{"formula": "GaBAs2", "sg": "P-4m2, No. 115", "xc": "SCAN", "remark": "doubtful: the cell and its end members may not have kept one structure", "alloy formation enthalpy from the F-43m parent compounds GaAs and BAs [meV atom⁻¹]": 197.6}